At the PBE level, ordered Sn0.5Ge0.5 [#194] (under 6 GPa pressure) (remark: doubtful) shows a H − H_ZB of -18.43 meV/atom.